1. GeSiC₃ [R3m, No. 160]: rMS-RPBEl DOS near EF (about ±0.2 eV) 0.122 states/eV per atom
2. Sc3Mn2Ag [P4/mmm]: rev-vdW-DF2 DOS near EF (about ±0.2 eV) 1.133 states/eV per atom, electron spin polarization in an energy window around EF -63.06 %, highest spin magnetic moment among all atomic sites 1.788 μ_B
3. Pd₂Si [P6₃/mmc, No. 194]: SCAN DOS near EF (about ±0.2 eV) 0.425 states/eV per atom
4. BaSrRhPb [R3m], on the lattice of BaSrRhGe: DFT (LDA) DOS near EF (about ±0.2 eV) 0.817 states/eV per atom, average electron speed at the Fermi level 2.639 10⁵ m/s
5. Ta₃PdAu₂ [P4/mmm, No. 123], in the Ta₃PdPt₂ lattice: DFT-PBEsol DOS near EF (about ±0.2 eV) 0.627 states/eV per atom
6. Ta2NbB4 [Immm]: DFT-r2SCAN DOS near EF (about ±0.2 eV) 0.257 states/eV per atom
7. Y₂Rh₅P₂ [P4/mmm, No. 123]: DFT-HSE06 (remark: doubtful) DOS near EF (about ±0.2 eV) 0.356 states/eV per atom
8. Ni4Al5 [P-1]: HSE12s+SOC DOS near EF (about ±0.2 eV) 0.235 states/eV per atom